Computed values

## amorphous HfAl2O5, C on Al's site
DFT-HSE06 results
remark: this method missed its lab check; a learned potential made the glass; only 2 of 6 sites gave a value
site-to-site standard deviation of the vertical transition level (0 → -1) relative to the valence band maximum: 0.31 eV